First-principles data

ScSI (Pmmn) / phonons at Γ and the response to a field (r2SCAN+rVV10) / relative permittivity εr (static, AMSET input): 11.3 / effective polar phonon frequency in energy units: 38 meV
cerussite (PbCO3) (Pnma) / phonons at Γ and the response to a field (r2SCAN+rVV10) / relative permittivity εr (static, AMSET input): 23.6 / effective polar phonon frequency in energy units: 35 meV
RbBiTe2 (R-3m) / phonons at Γ and the response to a field (r2SCAN+rVV10) / relative permittivity εr (static, AMSET input): 31.2 / effective polar phonon frequency in energy units: 15 meV
In2SbP (I-42d) / phonons at Γ and the response to a field (r2SCAN+rVV10) / relative permittivity εr (static, AMSET input): 15.1 / effective polar phonon frequency in energy units: 32 meV
GeSi2Se6 (C2/c) / phonons at Γ and the response to a field (r2SCAN+rVV10) / relative permittivity εr (static, AMSET input): 9.3 / effective polar phonon frequency in energy units: 28 meV
LiZn2InTe4 (I-42m) / phonons at Γ and the response to a field (r2SCAN+rVV10) / relative permittivity εr (static, AMSET input): 9.9 / effective polar phonon frequency in energy units: 23 meV
Y2ScN3 (P-3m1) / phonons at Γ and the response to a field (r2SCAN) / relative permittivity εr (static, AMSET input): 69.3 / effective polar phonon frequency in energy units: 71 meV
As2Te2Se (R-3m) / phonons at Γ and the response to a field (r2SCAN+D4) / relative permittivity εr (static, AMSET input): 223.7 / effective polar phonon frequency in energy units: 22 meV